Simulation summary

| crystal | symmetry | system | method | remark | result |
|---|---|---|---|---|---|
| B-transfer step from adsorbed BNB to the Ir(111) surface, BNB* → BN* + B* | - | - | harmonic transition-state theory on rev-vdW-DF2 | this method missed its lab check on barriers | log10 of the rate constant of the forward reaction in s⁻¹ at 200 °C -4.3; log10 of the rate constant of the forward reaction in s⁻¹ at 300 °C -1.3; log10 of the rate constant of the forward reaction in s⁻¹ at 400 °C 0.9; log10 of the site-normalized backward rate constant in s⁻¹ at unit coverages, 300 °C 6.9 |
| amorphous InGaZnO4 (cooled at 270 K/ps) | - | Zn atom (bonded to 4 O; 2.46 Å from the defect) at interstitial H (charge -1; as H on metal; nearest metals Ga at 1.6 Å, Zn at 2.3 Å, Zn at 2.5 Å, In at 3.1 Å and Ga at 3.1 Å) | LAK on r²SCAN geometries | such values missed their lab check; a learned potential made the glass; usually not the lowest form at this charge | ⁶⁷Zn quadrupole coupling C_Q (eQV_zz/h) -26.3 MHz |
| m-phase Hf0.5Zr0.5O2 (P21/c) with a titanium content of 6.25% of all cations | - | +3% biaxial strain relative to the polar phase's (001) plane, lowest-energy orientation for this phase, one Hf15Zr15Ti2O64 SQS cell | r²SCAN+rVV10 | not checked against measurements | total energy relative to the ferroelectric orthorhombic (Pca2_1) film -97.0 meV per formula unit |
| wurtzite GaN | P63mc | H on N's site, neutral, H relaxed off the site, like an interstitial beside a vacancy, 1e20 defects/cm³ | PBEsol (partly with r²SCAN force constants) + T-matrix and Boltzmann transport | the same calculation in r2SCAN missed its lab check; from a small supercell, whose images affect the defect strongly | ⟨τ_ph-def⁻¹⟩ at 1 THz (IFC perturbation only) 0.61 ns⁻¹; ⟨τ_ph-def⁻¹⟩ at 1.5 THz (IFC perturbation only) 4.5 ns⁻¹; ⟨τ_ph-def⁻¹⟩ at 2 THz (IFC perturbation only) 30 ns⁻¹; ⟨τ_ph-def⁻¹⟩ at 3 THz (IFC perturbation only) 99 ns⁻¹; ⟨τ_ph-def⁻¹⟩ at 4 THz (IFC perturbation only) 75 ns⁻¹; ⟨τ_ph-def⁻¹⟩ at 6 THz (IFC perturbation only) 72 ns⁻¹ |
| the reaction Ti(C2H5)I3* → TiI3* + C2H5* on Al-terminated γ-TiAl(110) | - | - | harmonic transition-state theory on rev-vdW-DF2 | this method missed its lab check on barriers | log10 of the rate constant of the forward reaction in s⁻¹ at 200 °C 8.6; log10 of the rate constant of the forward reaction in s⁻¹ at 300 °C 9.4; log10 of the rate constant of the forward reaction in s⁻¹ at 400 °C 10.0; log10 of the site-normalized backward rate constant in s⁻¹ at unit coverages, 300 °C 9.2 |
| gas-phase dissociative electron attachment e⁻ + SiH3CH2SiH2Me → SiH3CHSiH2CH3⁻ + H | - | parent molecule: 1,3-disilabutane | PBE0-D3(BJ)//ωB97X-D3(BJ) | not checked against measurements | E_th (thermochemical, 0 K) 2.38 eV |
| Ru(0001), with a quarter layer of O in hcp hollows (2×2) | - | reaction Ru(EtCp)2 → Ru(EtCp)* + EtCp* (dissociative adsorption), 1.01 nm² cell | RPBE//r²SCAN+rVV10 | not checked against measurements | precursor-state adsorption energy before reaction (negative = bound) 0.52 eV; ΔE_rxn from the separated reactants to the product 1.92 eV; energy change from the separated reactants to the product, at the best site located 1.61 eV |
| gas-phase reaction Sn(nPr)Cl3 → SnHCl3 + propene | - | - | PBE0-D3(BJ) | not checked against measurements | ΔrH(298 K) 136.4 kJ mol⁻¹; ΔS of reaction at T = 298 K and p = 1 bar 161 J/(mol K) |